Crystal  Space group  Case  Functional  Remark  Result  experimental value
La2Pt8NiPd  P6/mmm, no. 191  -  r²SCAN  -  mass density 15.27 g/cm3; mean NN distance 2.713 Å; a 5.393 Å; unit cell dimension c 17.30 Å  -
LuZnGe  P6_3/mmc, no. 194  -  GGA-PBEsol  -  mass density 9.496 g/cm3; mean NN distance 2.607 Å; a 4.161 Å; unit cell dimension c 7.299 Å; avg. NN distance at the Lu site (12 neighbors) 3.017 Å  -
TiVMn4  P-3m1, no. 164  -  GGA-PBEsol  -  mass density 7.484 g/cm3; mean NN distance 2.406 Å; a 4.634 Å; unit cell dimension c 7.602 Å; avg. NN distance at the V site (16 neighbors) 2.733 Å  -
Sc4Bi2PSe  P4/mmm, no. 123  -  r²SCAN  -  mass density 6.254 g/cm3; mean NN distance 2.863 Å; a 5.726 Å; unit cell dimension c 5.731 Å; avg. NN distance at the Bi site (6 neighbors) 2.864 Å  -
ordered InTe0.5Se0.5  P-6m2, no. 187  P-6m2 order with 0% unlike pairs  HSE06+D3  -  mass density 5.470 g/cm3; mean NN distance 2.737 Å; a 4.179 Å; unit cell dimension c 35.02 Å  -
Rb3CrS4  I-43m  -  GGA-PBEsol  -  mass density 3.028 g/cm3; mean NN distance 2.524 Å; a 7.824 Å; average distance from the S site to the atoms in its nearest-neighbour shell 2.120 Å  -
TaNi7  Fm-3m  +3% uniaxial strain along [110]  GGA-PBEsol  -  mass density 10.88 g/cm3; mean NN distance 2.504 Å; shortest Ni–X distance (X in the first shell) 2.504 Å; d_max from Ni to its first coordination shell 2.585 Å; average transverse strain -0.947 %  -
SnSeO  P3m1, no. 156  -  r2SCAN+D3(BJ)  -  mass density 6.578 g/cm3; mean NN distance 2.397 Å; a 3.582 Å; unit cell dimension c 19.42 Å; avg. NN distance at the O site (3 neighbors) 2.222 Å  -
ordered Zn0.5Cd0.5Te  P-4m2, no. 115  -  GGA-PBEsol  -  mass density 5.803 g/cm3; mean NN distance 2.702 Å; a 4.429 Å; unit cell dimension c 12.64 Å; avg. NN distance at the Zn site (4 neighbors) 2.651 Å  -
Hf3ZrC2S2  P-6m2, no. 187  P-6m2 order with 15% unlike pairs  r²SCAN  -  mass density 9.920 g/cm3; mean NN distance 2.383 Å; a 3.387 Å; unit cell dimension c 24.09 Å  -
Fe6PtPd  Fm-3m  +1.5% uniaxial strain along [001]  GGA-PBEsol  -  mass density 10.67 g/cm3; mean NN distance 2.578 Å; shortest Pd–X distance (X in the first shell) 2.578 Å; d_max from Pd to its first coordination shell 2.606 Å; average transverse strain -0.658 %  -
TiCo2  I41/amd  -  GGA-PBEsol  -  mass density 8.011 g/cm3; mean NN distance 2.454 Å; a 3.517 Å; unit cell dimension c 22.22 Å; avg. NN distance at the Ti site (12 neighbors) 2.561 Å  -
Ba5P2OSe  P4/mmm  -  HSE  -  mass density 4.636 g/cm3; mean NN distance 2.991 Å; a 5.016 Å; unit cell dimension c 12.01 Å; avg. NN distance at the P site (9 neighbors) 3.535 Å  -
Sc4Ag2CuAl  R-3m, no. 166  -  r²SCAN  -  mass density 5.268 g/cm3; mean NN distance 2.850 Å; a 4.774 Å; unit cell dimension c 23.29 Å; avg. NN distance at the Cu site (8 neighbors) 2.865 Å  -
LuSbO4  P2_1/c, no. 14  -  HSE  -  mass density 8.201 g/cm3; mean NN distance 1.996 Å; a 7.553 Å; lattice constant b 5.274 Å; unit cell dimension c 7.421 Å; angle β between the conventional lattice vectors a and c 98.83 degrees  -
V2Fe  I4/mmm  -  r²SCAN  doubtful  mass density 6.941 g/cm3; mean NN distance 2.519 Å; a 2.916 Å; unit cell dimension c 8.878 Å; avg. NN distance at the Fe site (8 neighbors) 2.519 Å  -
AuI  Cmcm  -  HSE06+D3  -  mass density 7.368 g/cm3; mean NN distance 2.591 Å; a 7.190 Å; lattice constant b 6.859 Å; unit cell dimension c 5.920 Å; average distance from the Au site to the atoms in its nearest-neighbour shell 2.591 Å  AuI (tetragonal, P42/ncm): density = 8.25 g/cm³
NaCl-type HgSe  -  -  r²SCAN  -  mass density 9.826 g/cm3; mean NN distance 2.869 Å; a 5.739 Å; minimum distance from Hg to any other atom 2.869 Å  HgSe (tiemannite, F-43m): density = 8.239 g/cm³ (calculated from X-ray cell)
Cr2Pt2AgAu3  Fmmm, no. 69  -  r²SCAN  -  mass density 15.32 g/cm3; mean NN distance 2.814 Å; a 7.929 Å; lattice constant b 7.987 Å; unit cell dimension c 8.165 Å; avg. NN distance at the Pt site (12 neighbors) 2.838 Å  -
Cu4In3Bi  Cm, no. 8  -  r²SCAN  -  mass density 8.762 g/cm3; mean NN distance 2.601 Å  -
Cd3Hg3SSe5  Cm, no. 8  -  HSE  -  mass density 6.585 g/cm3; mean NN distance 2.632 Å; a 22.50 Å; lattice constant b 4.331 Å; unit cell dimension c 7.070 Å; angle β between the conventional lattice vectors a and c 90.02 degrees  -
CaCuAuSn2  P-1, no. 2  -  r²SCAN  -  mass density 7.839 g/cm3; mean NN distance 2.733 Å; a 4.941 Å; lattice constant b 8.788 Å; unit cell dimension c 10.57 Å  -
CrZn  P4/mmm, no. 123  -  GGA-PBEsol  not the ground state; doubtful  mass density 8.040 g/cm3; mean NN distance 2.446 Å; a 2.446 Å; unit cell dimension c 4.050 Å; avg. NN distance at the Cr site (12 neighbors) 2.591 Å  -
Ba6MgAu  I4/mmm, no. 139  -  r²SCAN  -  mass density 4.309 g/cm3; mean NN distance 3.743 Å; a 5.990 Å; unit cell dimension c 22.45 Å; avg. NN distance at the Au site (8 neighbors) 3.577 Å  -
MnAgCuAl  F-43m, no. 216  +2% biaxial strain in the (001) plane  GGA-PBEsol  -  mass density 7.437 g/cm3; mean NN distance 2.640 Å; shortest Ag–X distance (X in the first shell) 2.640 Å; d_max from Ag to its first coordination shell 2.640 Å; ε_zz (z normal to the (001) plane) -3.444 %  -
Sc3RhCu2Ge3  Amm2  -  r²SCAN  -  mass density 6.598 g/cm3; mean NN distance 2.605 Å; a 3.932 Å; lattice constant b 11.41 Å; unit cell dimension c 6.536 Å; avg. NN distance at the Cu site (12 neighbors) 2.838 Å  -
LaRuMnSi2  F222, no. 22  -  r²SCAN  -  mass density 6.498 g/cm3; mean NN distance 2.565 Å; a 5.793 Å; lattice constant b 10.51 Å; unit cell dimension c 17.69 Å  -
InBiNb2O8  I-4, no. 82  -  HSE  -  mass density 7.125 g/cm3; mean NN distance 1.942 Å; a 5.187 Å; unit cell dimension c 11.04 Å; avg. NN distance at the Nb site (4 neighbors) 1.865 Å  -
Ti2Ni7  Fmmm  -  GGA-PBEsol  -  mass density 8.138 g/cm3; mean NN distance 2.328 Å; a 4.423 Å; lattice constant b 8.077 Å; unit cell dimension c 11.57 Å; average distance from the Ni site to the atoms in its nearest-neighbour shell 2.518 Å  -
Sn3CdS4  P-43m, no. 215  -  r²SCAN  -  mass density 3.897 g/cm3; mean NN distance 2.665 Å; a 6.336 Å; avg. NN distance at the Sn site (4 neighbors) 2.801 Å  -
3R-CaGe2  -  -  r²SCAN  -  mass density 4.290 g/cm3; mean NN distance 2.726 Å; a 3.974 Å; unit cell dimension c 15.73 Å; avg. NN distance at the Ge site (7 neighbors) 2.868 Å  -
Ba4WSnO8  P4/mmm, no. 123  -  r²SCAN  -  mass density 7.274 g/cm3; mean NN distance 2.231 Å; a 4.071 Å; unit cell dimension c 13.50 Å  -